First-principles data

Q: What does r²SCAN+rVV10 give for the reaction CoCp2 → C10H9Co* + H* (by C-H scission, with the H going to the surface's N; CoCp2 = bis(cyclopentadienyl)cobalt) on bare TiN(100) (1.16 nm² cell) (remark: not checked against measurements)?
A: The reaction energy (from the separated reactants to the adsorbed products) is -0.02 eV.

Q: What does HSE06-D3(BJ)//r²SCAN+rVV10 give for the reaction O-H* + Mo(MeCp)(CO)2(NO) → O-Mo(CO)2(NO)* + MeCpH (Mo(MeCp)(CO)2(NO) = dicarbonyl(methylcyclopentadienyl)(nitrosyl)molybdenum) at a full inhibitor layer of acetic acid (bound by AcOH + OH* → C2H3O2* + H2O; 3.4 per nm²), less one molecule per cell, on OH-terminated amorphous SiO$_2$ (4.1 OH nm⁻²) (1.45 nm² supercell) (remark: not checked against measurements; one patch of a glass that a learned potential made; the slab has a lower form)?
A: The reaction energy (from the separated reactants to the adsorbed products) is -0.32 eV and the reaction energy (from the separated reactants to the separated products) is 0.25 eV.

Task: estimate the optB88-vdW//r²SCAN+rVV10 result for the reaction MoF6 → MoF5* + F* on bare a-HfO$_2$ (1.19 nm² supercell) (remark: not checked against measurements; one patch of a glass that a learned potential made).
Answer: reaction energy (from the separated reactants to the adsorbed products, with the surface annealed) -3.18 eV

Q: What does RPBE//r²SCAN+rVV10 give for the reaction RuO4 → RuO3* + O* on W(110)-(2×1)-O (0.5 ML, threefold hollow sites) (1.13 nm² supercell) (remark: not checked against measurements; other bonds change too)?
A: The reaction energy (from the separated reactants to the adsorbed products) is -4.69 eV.

Task: estimate the r²SCAN+rVV10 result for the reaction HfCl4 → HfCl3* + Cl* at a full inhibitor layer of thiophene (bound by thiophene → C4H3S* + ½ H2; 4.7 per nm²), less one molecule per cell, on bare Cu(111) surface (1.48 nm² supercell) (remark: not checked against measurements; the inhibitors move aside, over an unknown barrier).
Answer: reaction energy (from the separated reactants to the adsorbed products) -0.48 eV